Simulation summary

* molybdenum phosphide [P6̄m2, No. 187], WC-type structure, in tension along [0001], other stresses relaxed: r2SCAN lowest phonon frequency (over a small supercell's wavevectors without the translations, negative if imaginary, at 12.5% tensile strain) 2.95 THz, lowest phonon frequency (over a small supercell's wavevectors without the translations, negative if imaginary, at 15% tensile strain) 0.91 THz
* HfSi2 [Cmcm], C49 structure, axes c < a < b, in shear on (010) along [001], other stresses relaxed: r2SCAN lowest phonon frequency (over a small supercell's wavevectors without the translations, negative if imaginary, at 17.5% shear strain) -0.41 THz
* trinickel silicide [Pm3̄m, No. 221], L12 structure, in shear on (111) along [11-2], other stresses relaxed: r2SCAN lowest phonon frequency (over a small supercell's wavevectors without the translations, negative if imaginary, at 3.5% shear strain) 1.49 THz
* copper dialuminide [I4/mcm, No. 140], C16 structure, in shear on (110) along [1-11], other stresses relaxed: r2SCAN lowest phonon frequency (over a small supercell's wavevectors without the translations, negative if imaginary, at 17.5% shear strain) 2.59 THz
* niobium trialuminide [I4/mmm, No. 139], D022 structure, in uniaxial strain normal to (110), lateral lattice held: r2SCAN lowest phonon frequency (over a small supercell's wavevectors without the translations, negative if imaginary, at 18% tensile strain) 1.69 THz
* cobalt [Fm3̄m, No. 225], in tension along [110], other stresses relaxed: PBEsol lowest phonon frequency (over a small supercell's wavevectors without the translations, negative if imaginary, at 5% tensile strain) 1.29 THz
* scandium trialuminide [Pm3̄m, No. 221], L12 structure, in shear on (001) along [110], other stresses relaxed: r2SCAN lowest phonon frequency (over a small supercell's wavevectors without the translations, negative if imaginary, at 14% shear strain) 3.09 THz, lowest phonon frequency (over a small supercell's wavevectors without the translations, negative if imaginary, at 21% shear strain) 0.41 THz
* ZrS2 [P-3m1], 1T polytype, in shear on (0001) along [1-100], other stresses relaxed: r²SCAN+rVV10 (remark: the indices depend on the axes' setting, which may be turned 180° about c from the usual one) lowest phonon frequency (over a small supercell's wavevectors without the translations, negative if imaginary, at 8.8% shear strain) 1.64 THz
* vanadium trialuminide [I4/mmm, No. 139], D022 structure, in tension along [110], other stresses relaxed: r2SCAN lowest phonon frequency (over a small supercell's wavevectors without the translations, negative if imaginary, at 15% tensile strain) 3.04 THz
* Ru [Fm-3m], in compression along [110], other stresses relaxed: r2SCAN (remark: past the first instability in r2SCAN) lowest phonon frequency (over a small supercell's wavevectors without the translations, negative if imaginary, at 8% compressive strain) -1.12 THz, lowest phonon frequency (over a small supercell's wavevectors without the translations, negative if imaginary, at 14% compressive strain) -5.05 THz
* InAs [F-43m], in shear on (111) along [-1-12], other stresses relaxed: r2SCAN lowest phonon frequency (over a small supercell's wavevectors without the translations, negative if imaginary, at 28% shear strain) 0.90 THz
* RuSi [Pm-3m], in shear on (112) along [11-1], other stresses relaxed: r2SCAN lowest phonon frequency (over a small supercell's wavevectors without the translations, negative if imaginary, at 7% shear strain) 3.16 THz, lowest phonon frequency (over a small supercell's wavevectors without the translations, negative if imaginary, at 10.5% shear strain) 1.40 THz